DFT results

With r2SCAN, we obtain for HfO₂ (polar orthorhombic, No. 29) doped with La and V on 3.12% and 3.12% of the cation sites respectively (fully relaxed, one Hf₃₀LaVO₆₄ SQS, uniform shift-across (SA) switching path through Pbcm, O passing through the cation planes) (remark: not checked against measurements) a switching barrier of 165.4 meV per formula unit, an energy of the reversed state relative to the start, with the dopants left in place of -0.3 meV per formula unit and a spontaneous polarization (half the charge switched along c) of 73.9 μC/cm².